Simulation summary

At the HSE (33% exact exchange) defect energies in mass action level, GaP:Be (N_Be = 10^18.5 cm⁻³, T<sub>growth</sub> = 1000 °C, anion share = 0.6) shows a log10 of the hole concentration in cm⁻³ of 18.41 and a chemical potential excess over saturation of -0.337 eV.
At the DFT code (r²SCAN) level, GaP:Cd (N_Cd = 10^17 cm⁻³, T<sub>growth</sub> = 900 °C, anion share = 0) shows a log10 of the hole concentration in cm⁻³ of 16.96, an acceptor transition level relative to the VBM of 0.0561 eV, a solid solubility as log10(atoms/cm³) of 17.84 and a chemical potential excess over saturation of -0.266 eV.
According to VASP (PBEsol with hybrid band edges), 900 °C-grown Si with 10^18.78/cm³ Ga doping has a log10 of the hole concentration in cm⁻³ of 18.68, a solid solubility as log10(atoms/cm³) of 19.47 and a chemical potential excess over saturation of -0.292 eV.
At the VASP (PBEsol with hybrid band edges) level, GaAs:Be (N_Be = 10^19 cm⁻³, T<sub>growth</sub> = 850 °C, anion share = 0.5) shows a log10 of the hole concentration in cm⁻³ of 19.00, an acceptor transition level relative to the VBM of 0.0202 eV and a chemical potential excess over saturation of -0.491 eV.